DFT results

crystal & symmetry & functional & result \\
\hline
LuRu3B & Pm-3m & DFT (PBEsol) & atomic volume 14.0 Å^3/atom \\
GaGeSb & R-3m & DFT (PBEsol) & B0 55 GPa \\